With r2SCAN meta-GGA, we obtain for Ni6SbSi in No. 123 a net magnetization of 0.00 μ_B/atom. With r2SCAN, averaged at 300 K, we obtain for ferroelectric LiNbO3 in No. 161 an average effective mass of holes of 3.73 m_0. Calculations on intermetallic CaAu5 in No. 191 (wavelength: 633, thickness: 10) with DFT (PBEsol) yield a lowest of the three principal plasma energies of 5.03 eV, a median-to-maximum ratio of the plasma frequencies along the three principal axes of 0.66, a reflectance R at λ = 633 nm of 63 %, a −Re(ε)/Im(ε) at a wavelength of 633 nm of 0.66, a CIE L* of 80 and an a* (redness/greenness) of 1. Calculations on BO4Re in No. 141 with HSE06 hybrid DFT yield a calculated bandgap energy of 0.96 eV.